am-InGaZnO4, O atom (of a hydroxyl; neighbours Zn at 1.95 Å (which has 4 O), In at 2.11 Å (6 O), In at 2.41 Å (6 O); H at 0.979 Å; 0.98 Å from the defect) at interstitial H (charge +1; as a hydroxyl; nearest metals Zn at 2.3 Å, Zn at 2.5 Å, In at 2.5 Å, In at 2.6 Å and In at 2.8 Å) / HSE06 on r²SCAN geometries (remark: such values missed their lab check; a learned potential made the glass) / ¹⁷O quadrupolar coupling constant C_Q: -4.89 MHz / EFG asymmetry parameter η: 0.32